DFT results

We ran r²SCAN+rVV10, for the best-conducting or the mean polarisation on tetragonal Y2PdSb2 (P-4m2) (remark: above a zero of ε1 at 0.60 eV that is too damped to count) and found that its energy of the lowest plasmon for the best-conducting or the mean polarisation is 14.30 eV.

When Sr3VO6 (Cmc21) is calculated with r²SCAN, for one domain at 0 K, the size of the longitudinal piezoelectric coefficient d along c is 1.3 pC/N.

When beta-tin(II) tetraborate is calculated with AMSET (on r²SCAN's bands), the mobility of electrons in the photodiode is 13.9 cm²/(V s) and the mobility of holes in the photodiode is 3.5 cm²/(V s).

When tetragonal cadmium diarsenide (I4_122) is calculated with r²SCAN+rVV10, from the elastic constants, the longitudinal sound speed of a polycrystal is 3.63 km/s, the shear sound speed of a polycrystal is 1.94 km/s and the Debye temperature from the elastic constants is 216 K.

We ran G₀W₀@r²SCAN (with r²SCAN's spin-orbit coupling added) on zircon-type scandium orthoarsenate (I4_1/amd) and found that its calculated least direct gap by G0W0 with spin-orbit coupling is 6.86 eV and its calculated excess of the least direct gap over the band gap by G0W0 with spin-orbit coupling is 0.00 eV.

When trigonal MgZn4Te5 (P3m1) (gap: HSE06, wavelength: 589, thickness: 500) is calculated with r2SCAN meta-GGA, the calculated Kane energy of the transition across the least direct gap is 5.74 eV.

When orthorhombic Tl2P2S6 (Immm) is calculated with r²SCAN+rVV10, the bulk modulus is 21 GPa.

When monoclinic Na5Pd2Tl5 (C2/m) is calculated with Meep, on r²SCAN, the wire grid's extinction ratio at 365 nm is 16.3 dB and the wire grid's transmittance at 365 nm is 61 %.